Crystal  System  Functional  Remark  Result
pristine Pt(111)  C atom (in C3NiO3; bonded to O and Ni, and to Pt of the surface; one of 2 alike) of the adsorbed product of the step Ni(CO)4 → Ni(CO)3* + CO*, at a coverage of 0.94/nm²  r2SCAN ΔSCF on r2SCAN+rVV10 geometries  its lab check passed, but had no case like this; the program warned about the relaxation's electronic state; the product may have lower forms  C 1s binding energy (referenced to the Fermi level, calibrated to one measured line) 285.93 eV
In₂O₃(111) (bixbyite, hydroxylated, bridging OH: 3.4 nm⁻²)  C atom (in CHO2; bonded to H and 2 O) of reacted HCOOH (split into CHO2 (on In) and H (on O)), at a coverage of 0.56/nm²  r2SCAN ΔSCF on r2SCAN+rVV10 geometries  other products may be lower; less sure, as electrons probably drifted into a level that the hole pulls down  C 1s core ionization energy (relative to the vacuum level of the surface with no adsorbate, calibrated using one experimental peak) 293.06 eV
pristine Cu(111)  C atom (in CH3; bonded to 3 H, and to 3 Cu of the surface) of reacted CdMe2 (split into CH3Cd (on Cu) and CH3 (on Cu)), at a coverage of 1.14/nm²  r2SCAN ΔSCF on r2SCAN+rVV10 geometries  its lab check passed, but had no case like this; other products may be lower  C 1s binding energy (referenced to the Fermi level, calibrated to one measured line) 283.59 eV
clean monoclinic HfO₂(001) surface  C atom (bonded to 3 H and Si; one of 3 alike) of intact adsorbed SiHMe3, at a coverage of 0.95/nm²  PBEsol ΔSCF on r2SCAN+rVV10 geometries  its lab check passed, but had no case like this; the surface is metastable, as it has a lower form; at best metastable, as a reacted form is lower  C 1s core ionization energy (relative to the vacuum level of the surface with no adsorbate, calibrated using one experimental peak) 289.92 eV
bare GaN(10-10)  C atom (in C3H7O; bonded to H, O and 2 C) of reacted iPrOH (split into C3H7O (on Ga) and H (on N)), coverage 1.01 per nm²  r2SCAN ΔSCF on r2SCAN+rVV10 geometries  its lab check passed, but had no case like this; other products may be lower  C 1s core ionization energy (relative to the vacuum level of the surface with no adsorbate, calibrated using one experimental peak) 290.55 eV
hydroxylated (001) face of anatase-phase TiO₂ bearing 4.7 terminal OH groups per square nanometer  C atom (in C11H24N3Zr; bonded to H, 2 C and Zr; one of 5 alike) of reacted ZrCp(NMe2)3 (turned into C11H24N3Zr (with H from the slab, on O)), at a coverage of 0.78/nm²  HSE06 ΔSCF on r2SCAN+rVV10 geometries  its lab check passed, but had no case like this; the real surface's full reconstruction is left out; other products may be lower  C 1s core ionization energy (relative to the vacuum level of the surface with no adsorbate, calibrated using one experimental peak) 289.82 eV
hydroxylated (010) surface of β-Ga₂O₃ with OH densities of 5.8 nm⁻² (terminal) and 5.8 nm⁻² (bridging)  C atom (in C4H10GaO3; bonded to 3 H and C) of the adsorbed product of the step O-GaEt2* + O3 → O-GaEt(CH2CH2-OOOH)* (earlier: GaEt3 binds at O-H and loses Et as C2H6), at a coverage of 0.73/nm²  PBEsol ΔSCF on r2SCAN+rVV10 geometries  its lab check passed, but had no case like this; the product may have lower forms  C 1s core ionization energy (relative to the vacuum level of the surface with no adsorbate, calibrated using one experimental peak) 289.54 eV
α-cristobalite SiO₂(101) surface with 4.9 single silanol groups per nm²  C atom (in C2H6Al; bonded to 3 H and C) of the adsorbed product of the step O-AlEt2* → O-AlHEt* + CH2=CH2 (earlier: AlEt3 monomer binds at O-H and loses Et as C2H6), at a coverage of 0.61/nm²  HSE06 ΔSCF on r2SCAN+rVV10 geometries  its lab check passed, but had no case like this; the product may have lower forms  C 1s core ionization energy (relative to the vacuum level of the surface with no adsorbate, calibrated using one experimental peak) 289.66 eV